Calculated properties

We ran vdW-DF2 on Ti(NMe2)4 adsorbed on bare W(110) (coverage 0.88 per nm², reacted: split into TiC8H23N4 (on W) and H (on W), 2 C-H bonds opened and 1 Ti-H bond formed) (remark: the same calculation in r2SCAN+rVV10 missed its lab check; other products may be lower) and found that its reactive chemisorption energy, gas-phase reference (negative = exothermic) is -1.68 eV.
We ran HSE06-D3(BJ)//r²SCAN+rVV10 on the reaction H* + H* → H2(g) (recombinative desorption) at the two atoms of one dimer (Si-H and Si-H) on H-covered Si0.25Ge0.75(001)-2×1 (2.51 nm² cell) (remark: not checked against measurements; one random arrangement of the alloy) and found that its energy of reaction to the separated products is 2.13 eV, its energy of reaction to the adsorbed products (desorption not included) is 2.06 eV and its E_des of the gaseous product is 0.07 eV.
We ran PBE0-D3(BJ)//ωB97X-D3(BJ) on gaseous AlMe2F (name: fluorodimethylaluminium) and found that its vertical IP is 10.05 eV and its ionization energy (adiabatic) is 9.47 eV.
We ran RPBE-D3//r²SCAN+rVV10 on SiMe3(NMe2) adsorbed on bare MgO(100) (molecular adsorption, coverage 0.71 nm⁻²) (remark: not checked against measurements) and found that its binding energy to the surface (negative if bound) is -1.15 eV.
We ran r²SCAN+rVV10 on a C atom (bonded to H, O and 2 C; one of 3 alike) of gaseous triisopropoxoaluminium (Al(OiPr)3) (single molecule in vacuum) and found that its d_C-H is 1.10 Å, its d_C-O is 1.42 Å and its C–C bond length is 1.52 Å.
We ran r²SCAN + Boltzmann transport with a constant relaxation time on triclinic IrTe2 [P-1] (r2SCAN-relaxed structure, a < b < c) (remark: this method missed its lab check on Hall coefficients for a constant mean free path; without dispersion, so weakly bound layers or chains may lie too far apart; the mean Hall coefficient's sign depends on the scattering that is assumed; so anisotropic that a polycrystal's value can lie far from the mean) and found that its direction-averaged ordinary low-field Hall coefficient RH at 295 K (negative for electrons) is -0.114 ×10⁻¹⁰ m³/C.
When the first transition state in the aqueous oxidation of the Ge-Si bond of GeH2(SiH3)-SiH3 (a cluster model of SiGe) by HO2⁻ (3 further explicit waters, etchant at 1 mol/L, multistep oxidation; at this point: Si-O forms) is calculated with B3LYP-D4/C-PCM, the Ge-Si bond distance (bond to the leaving group) is 2.384 Å and the magnitude of the imaginary vibrational frequency is 43 cm^-1.
We ran CCSD(T)//ωB97X-D3(BJ) on the gas-phase dissociative ionization e⁻ + Ca(allyl)2 → Ca(allyl)⁺ + allyl + 2 e⁻ (remark: not checked against measurements) and found that its Eth (thermochemical, 0 K) is 7.88 eV.
When P incorporated on the O sublattice (P_O) in GaInO4Zn [R3m] (at the 3a Wyckoff position with 3 Ga nearest neighbours, average distance 1.91 Å) is calculated with DD-RSH-CAM (remark: a lower state may be missing; the host's gap may be too wide; this method missed its lab check), the (+/-) transition level above the valence band is 4.07 eV and the (+/-) transition level below the conduction band is 0.40 eV.
We ran r²SCAN+rVV10 on one CO molecule in borophosphosilicate glass with three B and two P to 14 Si (modelled as Si28B6P4O75) (at one cell's bottleneck, centred 1.85 Å from the nearest atom of the undisturbed glass, closest contact C to O 2.43 Å) (remark: not checked against measurements; the glass is a bond-switching model; what the saddle joins is unconfirmed; the top is approximate, as no saddle converged) and found that its percolation barrier for permeation through the glass, measured from the free gas is 1.26 eV, its bottleneck energy of the easiest diffusion path through the glass, relative to the most stable site is 1.58 eV and its ZPVE contribution to the permeation energy barrier is 0.07 eV.
We ran RPBE//rev-vdW-DF2 on the surface step [RuO(Me-amd)]_ads → [RuO]_ads + [Me-amd]_ads on the Ru(10-15) facet (Me-amd: N,N'-dimethylacetamidinate) (remark: the barrier may be too low, as DFT didn't follow the whole path) and found that its activation energy from the adsorbed reactant is 0.76 eV.
When Zr-doped polar orthorhombic HfO2 (Pca2₁) with Zr on 75% of cation sites (no applied stress, one quasirandom Zr24Hf8O64 supercell, single-domain homogeneous reversal, Pbcm-mediated, O crossing from one side of the cation planes to the other) is calculated with HSE06 on r²SCAN+rVV10 geometries, the calculated electronic band gap (at the transition state) is 5.60 eV.
We ran LDA on Hf0.5Zr0.5O2 in the tetragonal P42/nmc structure with Zn replacing 3.12% of the cations, charge-balanced by vacancies on 1.56% of the O sites (epitaxial constraint: polar phase (001), biaxial strain 0%, orientation of lowest energy for this phase, 1 SQS, Zr16Hf15ZnO63) (remark: the same calculation in r2SCAN+rVV10 missed its lab check) and found that its mean static relative permittivity at constant strain is 52.8, its out-of-plane static permittivity at fixed strain, fourfold axis in plane is 69.2, its ε_min^S (static, smallest principal value) is 19.6, its ε2^S (static, ε1^S ≤ ε2^S ≤ ε3^S, principal values) is 64.0 and its largest eigenvalue of the static dielectric tensor at fixed strain is 74.8.
We ran PBEsol + Boltzmann transport on clean, flat fcc Al(100) surface (surface cell area 128 Å²) (remark: the same calculation in r2SCAN missed its lab check) and found that its degree of diffuse electron scattering, 1 - p (0 when purely specular) is 0.071, its (ρ − ρ_bulk)·d per surface of a thick film is 0.75 μΩ cm nm, its unrelaxed 1 − p, with p the Fuchs specularity parameter (0 for specular reflection) is 0.068 and its resistivity increase due to surface scattering times film thickness, per surface, for thick films with specularity set to zero is 10.59 μΩ cm nm.
When an O vacancy with added H near the interface of amorphous HfO2 on amorphous InGaZn4O7 (1.8 Å into the amorphous HfO2 from interface 1) is calculated with r²SCAN (remark: one site in one model; one charge is only metastable; the passivant doesn't stay bonded at the defect; includes a wider rearrangement of the stack; the same calculation in HSE06 missed its lab check), the ε(+3/+2) − E_VBM, a-InGaZn4O7 is 4.47 eV and the ε(+3/+1) − E_VBM, a-InGaZn4O7 is 2.44 eV.
When Mo((CH3)3CN)2(N(CH3)2)2(NH2) adsorbed on Mo/N-terminated β-Mo2N(001) is calculated with rev-vdW-DF2, the shortest molybdenum-molybdenum bond from adsorbate to surface is 2.77 Å, the shortest interfacial H–Mo bond, adsorbate H to surface Mo is 2.12 Å, the shortest interfacial N–Mo bond, adsorbate N to surface Mo is 2.00 Å, the shortest interfacial C–Mo bond, adsorbate C to surface Mo is 2.69 Å, the d(C–C) in the adsorbate is 1.54 Å and the maximum Mo–N bond distance in the adsorbate is 2.57 Å.
We ran rev-vdW-DF2 on CH2C(C)CH2* → CH2C(C)CH* + H* on Mo(111) (remark: not checked against measurements) and found that its reaction energy E_rxn, non-interacting separate adsorbates is -0.40 eV.
We ran PBE0-D3(BJ)//ωB97X-D3(BJ) on the gas-phase dissociative ionization e⁻ + MoCl3(OEt) → MoCl3⁺ + OEt + 2 e⁻ (remark: not checked against measurements; a structure keeps a stray imaginary mode) and found that its Eth (thermochemical, 0 K) is 12.16 eV.
When Ge incorporated on the N sublattice (Ge_N) in wurtzite AlN (μ_tot(q = +3) = 2 μB, μ_tot(q = +2) = 3 μB) is calculated with DD-r²SCAN (remark: one charge is never the lowest (negative U)), the (3+/2+) triple donor level above the valence band is 1.35 eV and the (3+/2+) triple donor level below the conduction band is 5.30 eV.
When wurtzite Al0.75Sc0.25N with Si on 6.25% of the cation sites and compensating vacancies on 2.08% of the cation sites ((0001) film at -1% biaxial strain, one quasi-random Al32Sc12Si3N48 cell) is calculated with r²SCAN+rVV10, the average volume per cation is 22.07 Å3, the c/a lattice parameter ratio is 1.585, the u_avg (wurtzite internal parameter) is 0.3886 and the in-plane film stress, averaged over the two in-plane directions (tensile > 0) is -3.7 GPa.
We ran r²SCAN on the N vacancy adjacent to C incorporated on the B sublattice (V_N–C_B) in BN [F-43m] (charge-state-specific ground-state geometry) (remark: the pair may not be bound; not checked against measurements) and found that its relaxation volume in charge state +2 with the Fermi level at the valence band maximum is -0.1 Å3, its relaxation volume of the defect with charge +2, electron chemical potential at the CBM is 1.0 Å3, its dE_f/dε_∥ ((001) biaxial strain, tension positive, charge state +2, EF = E_VBM) is 3 meV/%, its rate of change of the formation energy with uniaxial-stress tensile strain along [110], q = +2, Fermi energy at the valence band edge, lowest value over orientations is -3 meV/% and its strain coefficient of the formation energy (tension positive) for uniaxial loading along [110] with free lateral relaxation, most positive over orientations, charge +2, Fermi level at EV is 7 meV/%.
We ran rev-vdW-DF2//r²SCAN+rVV10 on the etch step (*Ge)(*GeH)(*Si)SiH + HF(g) → (*Ge)(*GeH)SiHF + *SiH (HF breaking the Si-Si back bond) on Si0.5Ge0.5(100)-(2×1):H (one H per dimer atom) (reacting Si initially bonded to H (1.49 Å), Si (2.36 Å), Ge (2.40 Å) and Ge (2.45 Å), breaking the 2.36 Å bond, cell area 1.22 nm²) (remark: r2SCAN+rVV10 missed its lab check on barriers; one random arrangement of the alloy) and found that its activation energy from the adsorbed state is 1.50 eV, its TS energy relative to isolated reactants is 1.29 eV, its Ea,rev is 1.82 eV and its overall activation energy (maximum energy increase from any state to any subsequent state) is 1.50 eV.
We ran scalar-relativistic PBE0 on the Sc + Mo system (two neutral atoms in free space) (b = 0 trajectory on the lowest electronic state found, as a function of relative translational energy) (remark: not checked against measurements) and found that its minimum internuclear distance at a collision energy of 1000 eV is 0.575 Å and its minimum internuclear distance at a collision energy of 3000 eV is 0.3948 Å.
We ran r²SCAN ΔSCF on a H interstitial (H_i) in α-Al2O3 (charge -1, atom: Al with 1 H at 1.65 Å and 6 O at 1.87 to 2.16 Å, 1.6 Å from the defect) (remark: such values missed their lab check, which had only other elements) and found that its binding-energy shift of the Al 2p photoemission peak from its position in the defect-free material is -0.56 eV, its initial-state term of ΔEB(Al 2p) (defective minus perfect crystal) is -0.36 eV and its final-state term of the Al 2p CLS (referenced to the defect-free bulk) is -0.20 eV.
When substitutional Sn on the Ta site in amorphous Cu50Ta50 (average over sites) is calculated with RPBE on r²SCAN geometries (remark: not checked against measurements; a learned potential made the glass; only 2 sites gave a value; sites were chosen for an easy hop of the host's atom), the solute–vacancy binding energy for an adjacent Ta vacancy (positive = attraction) is 0.36 eV and the migration energy for exchange with a neighbouring Ta vacancy is 0.24 eV.
When BF3* → BF2* + F* on Rh(211) is calculated with r²SCAN+rVV10//rev-vdW-DF2 (remark: the same calculation in rev-vdW-DF2 missed its lab check; the slab's lower magnetic state isn't used), the activation energy from the adsorbed reactant is 0.56 eV and the transition-state energy referenced to the vapor-phase reactant is 0.16 eV.
We ran r²SCAN + Boltzmann transport with electron-phonon scattering on AuInLi2 [F-43m] (remark: this method missed its lab check on Hall coefficients for a constant mean free path) and found that its ordinary RH (295 K, B → 0) is 1.40 ×10⁻¹⁰ m³/C and its phonon-limited Hall mobility μH at 295 K is 16 cm² V⁻¹ s⁻¹.
When the gas-phase reaction BH2I → BHI + H is calculated with PBE0-D3(BJ) (remark: not checked against measurements), the ΔH_rxn at 298 K is 416.4 kJ/mol and the ΔS at 298 K and 1 bar is 120 J/(mol K).
We ran GGA-PBEsol on ML GeS (structure type: SnS) (at +2% strain along the armchair axis with the other axis held, in a form with no polar shift, on the polar form's lattice) (remark: not checked against measurements) and found that its relative energy (polar phase set to zero) is 149.50 meV per 4-atom cell.
When H_i in a-In-Ga-O (In:Ga = 1:2) is calculated with DD-PBE0 (remark: a learned potential made the glass; not checked against measurements), the σ(Em,min) over sites, proton hop to another O, q = +1 is 0.36 eV.
When Ti on Al's site paired with one Al vacancy in Al2Ti [Cmmm] (with the a axis shorter than b) is calculated with r²SCAN (remark: this method missed its lab check on diffusion in compounds; uses lower magnetic states in which it wasn't relaxed), the migration energy Em (∥ c) is 1.39 eV and the activation enthalpy for diffusion parallel to c, ΔHf + ΔHm, at stoichiometry and 300 °C is 4.21 eV.
We ran PBEsol ΔSCF on r²SCAN+rVV10 geometries on a surface Ga atom (bonded to 4 O; 0.7 Å below the adsorbate-free surface's top heavy atom) beside reacted EtSH (split into C2H5S (on Ga) and H (on O)) on clean (010) surface of β-Ga2O3 (at a coverage of 0.73/nm²) (remark: its lab check passed, but had no case like this; the surface is metastable, as it has a lower form; other products may be lower) and found that its ΔBE(Ga 2p3/2) vs. the substrate peak is 0.94 eV.